First-principles data

## non-crystalline In–Ga–Zn oxide with [In]:[Ga]:[Zn] = 3:1:1, O atom (bonded to 2 In and 2 Zn; 3.57 Å from the defect) at interstitial H (charge -1; as a hydroxyl; nearest metals Ga at 2.4 Å, Zn at 2.5 Å, In at 2.6 Å, In at 2.8 Å and In at 2.9 Å)
LAK on r2SCAN geometries results
remark: such values missed their lab check; a learned potential made the glass; it may ionize in a larger cell; metals trap two of the electrons, and in HSE06 such forms are almost never as stable as charge +1; includes a lasting rearrangement of the glass
quadrupole coupling C_Q of ¹⁷O: -1.62 MHz

## cubic BAs, pair made of silicon substituting for arsenic and interstitial hydrogen (Si_As–H_i), charge 0, Cs symmetry, local vibrational mode: the 5th highest of 9, mostly of atoms other than the defect's H and Si
r2SCAN results
remark: may lie within the host's longitudinal optical band
isotope shift of the harmonic wavenumber (¹⁰B in place of ¹¹B at a B 2.00 Å from the defect's Si): 9.5 cm-1